Calculated properties

tetragonal AlZr2 (I4/mcm, No. 140) | r2SCAN+SOC (remark: not checked against measurements) | (ρ₀λ)_a, constant mean free path: 15.5 ×10⁻¹⁶ Ω m² | ρ₀λ product along c (constant mean free path approximation): 9.70 ×10⁻¹⁶ Ω m² | direction-averaged ρ₀λ product (constant mean free path approximation): 12.9 ×10⁻¹⁶ Ω m²
the gas-phase oxidative addition Ru(PhEt) + SiH4 → RuH(PhEt)(SiH3), PhEt: ethylbenzene | ωB97X-D3(BJ) (ωB97X-V for some structures) | reaction entropy change ΔS at 298 K and a pressure of 1 bar: -152.6 J/(mol K) | ZPE contribution to the enthalpy of reaction: 9.9 kJ mol⁻¹
gas-phase dissociation Zr(MeCp)2⁻ → Zr(MeCp) + MeCp⁻ | ωB97M-V//ωB97X-D3(BJ) (remark: not checked against measurements; a ground state's spin is unsure) | ΔE_diss(0 K): 3.53 eV
hydroxylated monoclinic HfO2 (-111) facet with 2.3 terminal OH and 2.3 μ-OH groups per nm², C atom (in C9H17HfN2O3; bonded to 3 H and N; one of 4 alike) of the adsorbed product of the step O-Hf(C5H5)(NMe2)2* + O3 → O-Hf(NMe2)2(C5H5O3)* (earlier: HfCp(NMe2)3 binds at O-H and loses NMe2 as HNMe2), θ = 0.76 nm⁻² | r2SCAN on r2SCAN+rVV10 geometries (remark: the product may have lower forms) | C Bader charge (ground state): 0.29 e | net Bader charge of the core-ionized carbon atom, core-hole charge included: -0.81 e | Bader electrons gained by the adsorbate upon core-hole creation (overestimates the charge transfer): 0.14 | peak-to-peak variation of the initial-state carbon 1s shift among like atoms: 0.34 eV
splitting of Si(OSiH3)F2-OSiH3 (model cluster for SiO2) at its Si–O bond by the HF2⁻ anion together with the NH4⁺ cation in aqueous medium, 3 additional explicit water molecules, 1 M preassociated etchant, associative pathway | ωB97M-V/C-PCM//B3LYP-D4 (remark: this method missed its lab check; the change with temperature is unreliable) | log10 of the Eyring rate constant per bond (s⁻¹) at 80 °C and 1 M preassociated etchant: 5.0
the aqueous cleavage of the Si-N bond of Si(OH)3-NHSiH3 (a cluster model of silicon nitride) by water (helped by H2SO4), 3 further explicit waters, etchant at 1 mol/L, its parts already together, an alternative to the lowest path found, associative path | r2SCAN-D4/SMD//B3LYP-D4 (remark: this method missed its lab check; ωB97M-V's Si-N barriers are far below those from measured etch rates) | effective activation Gibbs energy at 25 °C (maximum rise above the lowest preceding minimum, reactants included): 27.1 kJ mol⁻¹
non-crystalline In–Ga–Zn oxide with [In]:[Ga]:[Zn] = 2:1:1, O atom (bonded to 1 In, 1 Ga and 1 Zn; 3.36 Å from the defect) at an O vacancy (charge 0; the missing O was bonded to 1 Ga and 2 Zn; nearest metals Ga at 1.6 Å, Zn at 1.6 Å, Zn at 2.8 Å, Zn at 3.0 Å and Zn at 3.3 Å) | r²SCAN (remark: such values missed their lab check; a learned potential made the glass) | electric quadrupole coupling constant C_Q of the O-17 nucleus: -3.48 MHz | η (EFG): 0.57
non-crystalline In–Ga–Zn oxide with [In]:[Ga]:[Zn] = 2:2:1, O atom (bonded to 2 In, 1 Ga and 1 Zn; 3.94 Å from the defect) at interstitial H (charge +1; as a hydroxyl; nearest metals Ga at 2.3 Å, Ga at 2.5 Å, Ga at 2.6 Å, In at 2.7 Å and In at 3.5 Å) | r²SCAN (remark: not checked against measurements; a learned potential made the glass; includes a lasting rearrangement of the glass; without the cell's charged background, about 0.2 eV higher per unit of positive charge; with the core hole its sign may differ) | initial-state oxygen 1s core-electron binding energy minus its mean value in the film without defects: 0.67 eV | initial-state O 1s core-level binding energy shift relative to the same atom in the defect-free structure: 0.05 eV
dissociative ionization of gaseous Ni(OH) to Ni + OH⁺ + 2 e⁻ by electron impact | CCSD(T)//ωB97X-D3(BJ) (remark: not checked against measurements; spin-contaminated) | thermochemical reaction threshold ΔE(0 K): 16.37 eV
the reaction CH3CHCHC* → CH2CHCHC* + H* on Al/Ir-terminated IrAl(110) | rev-vdW-DF2 (remark: not checked against measurements) | ΔrE for separately adsorbed species: -0.35 eV
non-crystalline In–Ga–Zn oxide with [In]:[Ga]:[Zn] = 1:3:2, O atom (bonded to 1 In, 1 Ga and 2 Zn; 2.63 Å from the defect) at interstitial H (charge -1; as H on metal; nearest metals Zn at 1.7 Å, Zn at 1.7 Å, Zn at 2.4 Å, Zn at 3.1 Å and In at 3.1 Å) | r²SCAN (remark: such values missed their lab check; a learned potential made the glass; usually not the lowest form at this charge) | electric quadrupole coupling constant C_Q of the O-17 nucleus: 1.51 MHz | η (EFG): 0.78
BH3(ads) → BH2(ads) + H(ads) on the Ni(111) surface | harmonic transition-state theory on optB88-vdW//rev-vdW-DF2 (remark: the same calculation in rev-vdW-DF2 missed its lab check on barriers) | log10(k1/s⁻¹), forward step, T = 200 °C: 11.3 | log10(k1/s⁻¹), forward step, T = 300 °C: 11.7 | log10(k1/s⁻¹), forward step, T = 400 °C: 12.0 | log10 of the reverse rate constant in s⁻¹ at 300 °C, per site at unit coverages: 10.4 | log10 of the reactive sticking probability at 300 °C: 0.0
c-silicon, interstitial indium atom (In_i), most stable configuration on the diffusion path | GGA-PBEsol (remark: a rival form or path lies close; the same calculation in r2SCAN missed its lab check) | lowest principal value of the defect elastic dipole, q = +1, Fermi energy at the valence-band maximum (expansion positive): 8.7 eV | elastic dipole P_mid (intermediate eigenvalue, positive for outward expansion of the crystal), charge +1, EF = VBM: 8.7 eV | maximum principal elastic dipole, charge +1, EF − E_VBM = 0 (positive for expansion): 16.8 eV
dissociative attachment process e + SiF2(NH2)2 → F⁻ + SiF(NH2)2 in the gas phase | r2SCAN-D4//ωB97X-D3(BJ) (remark: not checked against measurements) | thermochemical reaction threshold ΔE(0 K): 3.60 eV
I–Bi pair (neutral atoms, isolated), collision: head-on, energy: CM frame, electronic state: lowest found | scalar-relativistic ωB97M-V (remark: not checked against measurements) | r_min at 300 eV: 1.063 Å | r_min at 1000 eV: 0.795 Å | r_min at 3000 eV: 0.581 Å
V–Sr pair (neutral atoms, isolated), lowest state found, φ defined by V(r) = (Z_1Z_2e²/4πε_0r)φ(r) | scalar-relativistic r2SCAN (remark: not checked against measurements; r2SCAN's free V atom has a configuration that isn't the lowest in CCSD(T)) | screening function at an interatomic distance of 0.9 Å: 0.0139 | screening function at an interatomic distance of 1 Å: 0.00984 | screening function at an interatomic distance of 1.1 Å: 0.00695 | screening function at an interatomic distance of 1.2 Å: 0.00495 | screening function at an interatomic distance of 1.3 Å: 0.00352 | screening function at an interatomic distance of 1.4 Å: 0.00248